{"compound": "Li₂Se(111) on rhombohedral Ga₂O₃(0001)", "method": "r²SCAN+rVV10", "work of separation [J/m²]": 1.38, "shortest distance across [Å]": 1.89, "interface dipole [eV]": -1.06}